DFT results

Within optB88-vdW//rev-vdW-DF2, the reaction Ti(C6H6)* → Ti(cyclo[CCHCHCHCHCH])* + H* on Si/Ti-terminated C54-TiSi2(131) (axes a < b < c) (remark: the same calculation in rev-vdW-DF2 missed its lab check) is found to have an activation barrier relative to the adsorbed reactant of 1.00 eV.

CH₂NH(ads) → CH₂(ads) + NH(ads) on mixed-terminated (Co/Si) CoSi₂(110) was studied in rev-vdW-DF2 (remark: this method missed its lab check), where its activation barrier relative to the adsorbed reactant equals 0.87 eV and its Ea,app (from the gas-phase reactant) equals -1.07 eV.

the reaction Rh(CH2CHCHCH2)* → Rh* + CH2CHCHCH2* on Rh(100) was studied in r2SCAN+rVV10//rev-vdW-DF2 (remark: the same calculation in rev-vdW-DF2 missed its lab check), where its activation barrier relative to the adsorbed reactant equals 0.25 eV.

the reaction CH3CH2I* → CH3CHI* + H* on Ru(0001) precovered with 1.3 hfac per nm² (1.59 nm² cell, hfac: hexafluoroacetylacetonate) was studied in RPBE//rev-vdW-DF2 (remark: only an estimate, as no saddle converged; further bonds break past the saddle), where its activation barrier relative to the adsorbed reactant equals 1.01 eV and its ETS − E(separately adsorbed products) equals 0.76 eV.

Within optB88-vdW//rev-vdW-DF2, Al(CH₃)₃Cl(ads) → Al(CH₃)₃(ads) + Cl(ads) on Al-terminated Ni₂Al₃(10-11) (remark: the same calculation in rev-vdW-DF2 missed its lab check; the saddle has no imaginary mode on a rigid slab; an earlier saddle may be higher) is found to have an activation barrier relative to the adsorbed reactant of 0.23 eV.

the reaction Al(N(CH3)2)(hfac)* → Al(hfac)* + N(CH3)2* on Al/Cu-terminated θ-CuAl2(101) (hfac: hexafluoroacetylacetonate) was studied in rev-vdW-DF2 (remark: this method missed its lab check), where its activation barrier relative to the adsorbed reactant equals 1.06 eV.

Within r2SCAN+rVV10//rev-vdW-DF2, CH₃(ads) → CH₂(ads) + H(ads) on Si-terminated Mo₅Si₃(110) (remark: the same calculation in rev-vdW-DF2 missed its lab check; the barrier may be too low, as DFT didn't follow the whole path) is found to have an activation barrier relative to the adsorbed reactant of 0.97 eV.

Within optB88-vdW//rev-vdW-DF2, the dissociation of adsorbed CH₃NCH into adsorbed CH₂NCH and adsorbed H on the Si-terminated (011) surface of IrSi (b < a < c setting) precovered with 7.6 Si per nm² (1.57 nm² cell) (remark: the same calculation in rev-vdW-DF2 missed its lab check on clean surfaces' barriers; the surface itself rearranges) is found to have an activation barrier relative to the adsorbed reactant of 1.13 eV, an ETS − E(separately adsorbed products) of 0.83 eV and a ΔΔE_TS (covered − clean, each vs. gas phase) of -1.09 eV.

the reaction Mo((CH3)3CN)2Cl2* → Mo(CH3C(CH2)(CH3)N)((CH3)3CN)Cl2* + H* on Mo(110) precovered with 2.3 (CH3)3CN per nm² (1.75 nm² cell) was studied in RPBE//rev-vdW-DF2 (remark: it may split as it lands; the reactant is unbound in this method, so this means little), where its activation barrier relative to the adsorbed reactant equals 0.87 eV.

Within optB88-vdW//rev-vdW-DF2, the dissociation of adsorbed H₂ into 2 adsorbed H on Si-terminated tetragonal WSi₂(112) precovered with F at 7.2 atoms/nm² (1.24 nm² cell) (remark: the same calculation in rev-vdW-DF2 missed its lab check on clean surfaces' barriers; the surface itself rearranges; may include a further rebuilding of the surface) is found to have an activation barrier relative to the adsorbed reactant of 1.12 eV, an ETS − E(separately adsorbed products) of 1.52 eV, an Ea,app (from the gas-phase reactant) of 1.00 eV and a ΔΔE_TS (covered − clean, each vs. gas phase) of 0.36 eV.

Within rev-vdW-DF2, the reaction CoCp(CO)2* → CoCp(CO)* + CO* on Co/Si-terminated CoSi(100) precovered with 15.4 H per nm² (1.56 nm² cell) (remark: this method missed its lab check on clean surfaces' barriers; the barrier may be too high, as the path starts above the reactants' lowest state) is found to have an activation barrier relative to the adsorbed reactant of 0.63 eV, an Ea,app (from the gas-phase reactant) of -0.82 eV and a ΔΔE_TS (covered − clean, each vs. gas phase) of 1.16 eV.

the reaction AlBrI₂* → AlBrI* + I* on Al-terminated D023-ZrAl₃(110) was studied in rev-vdW-DF2 (remark: this method missed its lab check; the saddle is mainly another motion than the bond's breaking), where its activation barrier relative to the adsorbed reactant equals 0.01 eV and its Ea,app (from the gas-phase reactant) equals -2.56 eV.

CH₃OH* → CH₂OH* + H* on acac-precovered Ir(111) (1.9 acac/nm²) (1.61 nm² cell, acac: acetylacetonate) was studied in rev-vdW-DF2 (remark: this method missed its lab check on clean surfaces' barriers), where its activation barrier relative to the adsorbed reactant equals 0.67 eV and its ETS − E(separately adsorbed products) equals 0.81 eV.

the reaction CNH* → CN* + H* on Pt(111) was studied in optB88-vdW//rev-vdW-DF2 (remark: the same calculation in rev-vdW-DF2 missed its lab check), where its activation barrier relative to the adsorbed reactant equals 1.19 eV.

oxygen transfer from CO₂* to the Sc/Si-terminated ScSi(010) surface (c < a < b axis convention) to give CO* and O* was studied in rev-vdW-DF2 (remark: this method missed its lab check; the saddle has no imaginary mode on a rigid slab), where its activation barrier relative to the adsorbed reactant equals 0.85 eV and its Ea,app (from the gas-phase reactant) equals -1.45 eV.

the reaction CO* → C* + O* on Ru/Si-terminated CsCl-type RuSi(110) precovered with 14.4 Si per nm² (0.97 nm² cell) was studied in RPBE//rev-vdW-DF2 (remark: an adsorbed state may be short-lived; the surface itself rearranges), where its activation barrier relative to the adsorbed reactant equals 1.14 eV.

Within RPBE//rev-vdW-DF2, the reaction Al(C2H5)3F* → Al(C2H5)2F* + C2H5* on Al/Ru-terminated RuAl(110) (remark: a bond is so stretched that an adsorbate may be little more than its pieces) is found to have an activation barrier relative to the adsorbed reactant of 0.02 eV.

Within optB88-vdW//rev-vdW-DF2, the reaction SiH* → H* + Si* on Si-terminated Mo3Si(110) precovered with 5.9 O per nm² (1.35 nm² cell) (remark: the same calculation in rev-vdW-DF2 missed its lab check on clean surfaces' barriers; the layer rearranges into a higher form than its reference, and a lower one may exist) is found to have an activation barrier relative to the adsorbed reactant of 0.50 eV, an ETS − E(separately adsorbed products) of 0.34 eV and a ΔΔE_TS (covered − clean, each vs. gas phase) of 0.32 eV.

Within rev-vdW-DF2, the reaction Ni(Me-amd)2* → Ni(CH3NC(CH3)NCH2)(Me-amd)* + H* on Ni/Si-terminated NiSi(111) precovered with 5.2 Cl per nm² (1.54 nm² cell, Me-amd: N,N'-dimethylacetamidinate) (remark: this method missed its lab check on clean surfaces' barriers; the layer rearranges into a higher form than its reference, and a lower one may exist; the search may have missed a lower arrangement of the layer) is found to have an activation barrier relative to the adsorbed reactant of 1.12 eV, an Ea,app (from the gas-phase reactant) of -2.79 eV and a ΔΔE_TS (covered − clean, each vs. gas phase) of 0.68 eV.

the release of adsorbed cyclopentadienyl and SiI₃ from cyclo[CH(SiI₃)CHCHCHCH]* on Si-terminated ZrSi₂(021) (axis setting c < a < b) was studied in rev-vdW-DF2 (remark: this method missed its lab check), where its activation barrier relative to the adsorbed reactant equals 0.99 eV and its Ea,app (from the gas-phase reactant) equals -0.71 eV.

the reaction Ni(CH2CHCH2)(Cp)* → Ni(cyclo[CCHCHCHCH])(CH2CHCH2)* + H* on Al/Ni-terminated NiAl(110) precovered with 3.0 (Cp) per nm² (1.64 nm² cell) was studied in optB88-vdW//rev-vdW-DF2 (remark: the same calculation in rev-vdW-DF2 missed its lab check on clean surfaces' barriers), where its activation barrier relative to the adsorbed reactant equals 1.76 eV and its Ea,app (from the gas-phase reactant) equals 1.05 eV.

the elementary step Ta(CH₃)₃Cl₂* → Ta(CH₃)₃Cl* + Cl* on the Al termination of Al₃Ta(110) at 17.2 nm⁻² H precoverage (1.4 nm² cell) was studied in r2SCAN+rVV10//rev-vdW-DF2 (remark: the same calculation in rev-vdW-DF2 missed its lab check on clean surfaces' barriers; the surface itself rearranges; the layer rearranges into a higher form than its reference, and a lower one may exist; the barrier may be too high, as the path starts above the reactants' lowest state; the search may have missed a lower arrangement of the layer; may include a further rebuilding of the surface), where its activation barrier relative to the adsorbed reactant equals 1.00 eV.

Within RPBE//rev-vdW-DF2, the reaction SiH₄* → SiH₃* + H* on Ni-terminated δ-Ni₂Si(100) (axes b < a < c) precovered with 2.9 PF₃ per nm² (1.05 nm² cell) is found to have an activation barrier relative to the adsorbed reactant of 0.02 eV, an Ea,app (from the gas-phase reactant) of -0.85 eV and a ΔΔE_TS (covered − clean, each vs. gas phase) of 0.23 eV.

Within r2SCAN+rVV10//rev-vdW-DF2, CH₂OH* → CHOH* + H* on Al/Cu-terminated η2-CuAl(001) (axes b < c < a) (remark: the same calculation in rev-vdW-DF2 missed its lab check) is found to have an activation barrier relative to the adsorbed reactant of 1.91 eV.